Calculated properties

compound & space group & system & theory & remark & result \\
\hline
low-density amorphous structure of InGaZnO4 at 5.24 grams per cubic centimetre & - & O atom (bonded to 2 Ga and 1 Zn; 3.68 Å from the defect) at interstitial H (charge -1; as a hydroxyl; nearest metals Zn at 2.5 Å, In at 2.7 Å, In at 2.7 Å, Zn at 3.1 Å and In at 3.3 Å) & HSE06 on r²SCAN geometries & such values missed their lab check; a learned potential made the glass; it may ionize in a larger cell; metals trap two of the electrons, and in HSE06 such forms are almost never as stable as charge +1; includes a lasting rearrangement of the glass & ¹⁷O C_Q 5.58 MHz \\
AlHf & Cmcm & Hf-rich by 0.2 at.% & r²SCAN + transition-state theory with r²SCAN vibrations & this method missed its lab check on diffusion in compounds; a lower path may exist & E_a of the formula-unit net-transport diffusivity (not tracer) at 300 °C, ∥ c 2.60 eV; log10 D_c of whole formula units (D_c in cm²/s, net transport along c, not tracer) at 100 °C -39.1; log10 D_c of whole formula units (D_c in cm²/s, net transport along c, not tracer) at 300 °C -26.6; log10 D_c of whole formula units (D_c in cm²/s, net transport along c, not tracer) at 400 °C -23.3; c-axis Arrhenius prefactor of the net-transport diffusivity of formula units, non-tracer 0.0002 cm²/s; diffusional activation volume, net transport of stoichiometric formula units rather than tracer, c direction 0.63 atomic volumes \\
monoclinic ZrO2 & P21/c & interstitial H, net spin 1 μB at charge 0 and 0 μB at charge -1, in a metastable form at charge -1 & HISS & one charge is never the lowest (negative U); a lower electronic state was found; such values missed their lab check & E_rel (q = 0, from the q = -1 geometry) 0.80 eV; Huang–Rhys factor on the q = 0 potential energy surface, starting from the q = -1 structure 18; effective vibrational energy ħΩ of the charge 0 state along the 0/-1 configuration coordinate 36 meV; E_rel (q = -1, from the q = 0 geometry) 0.59 eV; Huang–Rhys factor on the q = -1 potential energy surface, starting from the q = 0 structure 12; effective vibrational energy ħΩ of the charge -1 state along the 0/-1 configuration coordinate 35 meV \\
CdTe & F-43m & Mn on Cd's site at the intrinsic stacking fault on (111), charge 0 & DFT (r2SCAN) & not checked against measurements & ΔE_seg (site adjacent to the fault plane, nearest position, negative = segregation favored) 0.000 eV; change in fault energy per 1% of sites, estimated for a dilute random solid solution 0.0 mJ/m² \\
near-interface N vacancy in Al2O3/GaN(0001) & - & interface 1: Ga-polar GaN(0001) against Al2O3, site 4.1 Å into GaN with 4 Ga neighbours & DFT (r2SCAN) & one site in one model; one charge is only metastable; the same calculation in HSE06 missed its lab check & +3/+2 CTL relative to the GaN VBM -0.06 eV; +3/+1 CTL relative to the GaN VBM -0.07 eV; +2/+1 CTL relative to the GaN VBM -0.08 eV; 0/-1 CTL relative to the GaN VBM 2.44 eV \\
the reaction SiH3OC(CH3)(CHC(CH3)(O))* → SiH2OC(CH3)(CHC(CH3)(O))* + H* on Cu(111) & - & - & RPBE//rev-vdW-DF2 & a lower, chelated state may have been missed; it probably has a faster way to split; the reactant is unbound in this method, so this means little & E_a from the adsorbed reactant 0.07 eV \\
Ru(0001) (clean surface) & - & reaction Ru(chd)(CO)3 → Ru(chd)(CO)2* + CO* (Ru(chd)(CO)3 = tricarbonyl(1,3-cyclohexadiene)ruthenium) at a full inhibitor layer of 3-hexyne (bound by hexyne → C6H9* + ½ H2; 3.2 per nm²), 10 Pa gas pressure, 1.57 nm² cell & transition-state theory on rev-vdW-DF2//r²SCAN+rVV10 & not checked against measurements; a higher saddle may lie on the way; from a constrained structure, not a true saddle; with estimated vibrations & log10(net TOF / s⁻¹) at 150 °C, without competing reactions -19.3; log10(net TOF / s⁻¹) at 250 °C, without competing reactions -16.4; log10(net TOF / s⁻¹) at 350 °C, without competing reactions -14.9 \\
rutile tin(IV) oxide & - & nitrogen atom occupying an oxygen lattice site (NO), charge +2, spin 1/2, about C1 symmetry, nucleus: Sn with 5 O at 2.02 to 2.06 Å and 1 N at 2.25 Å, 2.25 Å from the atom with the most spin & DD-PBE0 on HSE06 geometries & this charge is never the stable one & spin-up minus spin-down electron count in the atom's Voronoi cell -0.004 electrons \\
electron-attachment-induced fragmentation of vapor-phase SiH2FI into SiHFI⁻ and neutral H & - & - & B2GP-PLYP-D3(BJ)//ωB97X-D3(BJ) & not checked against measurements & 0 K thermochemical limit for the reaction 1.51 eV \\
bimolecular gas-phase abstraction step CH3 + TiF4 → CH3F + TiF3 & - & - & ωB97X-D3(BJ) & - & ΔS of reaction at 1 bar and 298 K 22.2 J/(mol K); ZPE correction to ΔH_rxn 16.4 kJ mol⁻¹ \\
glassy HfAl2O5 & - & reaction Al-O + NH3 → Al-NH2 + H-O of one molecule with one Al-O bond, at the bond with the lowest-energy activated complex found & rev-vdW-DF2 on r²SCAN+rVV10 geometries & barely checked against measurements; a learned potential made the glass; probably about 0.2 eV too low, to judge by coupled cluster on molecules; the search is unsure in glasses with a metal; includes the molecule's move from another atom, where it may react more easily & barrier height from the molecule's lowest-energy configuration adjacent to the bond 0.32 eV \\
B-doped wurtzite Al0.75Sc0.25N with B on 4.17% of cation sites & - & zero stress, one Al34Sc12B2N48 special quasirandom structure (SQS) & HSE06 on r²SCAN+rVV10 geometries & this method missed its lab check & calculated band gap (counting any defect levels) 4.62 eV \\